When substitutional tantalum on the hafnium site complexed with substitutional zirconium on the hafnium site in hafnium oxide (HfO2) [Pca21] is calculated with PBE0 (remark: some electrons of Ta_Hf–Zr_Hf(-4) may be the host's own; some electrons of Ta_Hf(-4) may be the host's own), the pairing energy (energy released on pairing) for Ta_Hf^{4-} + Zr_Hf^{0} ⇌ (Ta_Hf-Zr_Hf)^{4-} is 0.20 eV.